(11-20)-oriented GaInPSb surface (space group R3m), slab thickness = 4.2 Å by GGA-PBEsol => specific surface energy 0.32 J/m^2
Pb2SO, two-dimensional crystal by MACE-MPA-0 (machine-learned potential) (remark: doubtful: the cell and its end members may not have kept one structure) => ΔE_mix vs. isostructural 2D PbO and 2D PbS 191.7 meV atom⁻¹
(100)-oriented Al2GaInN4 surface (space group I-4), slab thickness = 9.1 Å by r²SCAN+D3(BJ)-ATM => specific surface energy 3.03 J/m^2
Al6SbP2As3 (space group P31m), (10-10) surface, 18.1 Å film by HSE06@PBE => calculated smallest valence-to-conduction band gap at the same k-point 2.197 eV
ZrGa3 (space group I4/mmm), (100) surface, 5.9 Å film by GGA-PBE => specific surface energy 1.45 J/m^2
aktashite (Hg3Cu6As4S12), neutral As-site vacancy (site 2 of 2), 25-atom supercell, elemental reference states by GGA-PBEsol => defect formation energy 1.55 eV
InGa5P2As4 (space group P3m1), neutral Ga vacancy (site 3 of 5), 36-atom cell by GGA-PBE => calculated energy gap between occupied and unoccupied states 0.000 eV
defect chalcopyrite Ga2HgSe4, substitutional S on the Se site, 1-in-20 replacement by PET-OMat-S (machine-learned potential) => ΔE_sub -0.05 eV
CrBr2 (space group C2/m) by HSE (remark: not the ground state) => net magnetic moment μ 1.33 μB per atom
Cd5S3Se2 (space group R3m), (11-20) surface, 8.4 Å film by GGA-PBEsol => avg. NN distance rNN 2.500 Å, separation of the film's two opposite outermost atomic planes 6.978 Å, minimum interatomic distance 2.458 Å
(100)-oriented FeLiAs surface (space group P4/nmm), slab thickness = 3.8 Å by revPBE => calculated E_gap 0.00 eV
SnCdSb2 (space group R3m), substitutional Ga on the Sn site, 1-in-7 replacement by PET-OMAD-S (machine-learned potential) => ΔE_sub -0.07 eV